Computed values

r²SCAN predicts that MgCu2 in Fd-3m has an imaginary part of the interband dielectric function at 0.5 eV of 120, an imaginary part of the interband dielectric function at 0.75 eV of 22, an imaginary part of the interband dielectric function at 1 eV of 11, an imaginary part of the interband dielectric function at 1.25 eV of 5.3, an imaginary part of the interband dielectric function at 1.5 eV of 3.0 and an imaginary part of the interband dielectric function at 2 eV of 9.5.
r²SCAN predicts that TiPd4Al3 in R-3m has an imaginary part of the interband dielectric function at 3 eV of 8.1 and an imaginary part of the interband dielectric function at 5 eV of 8.4.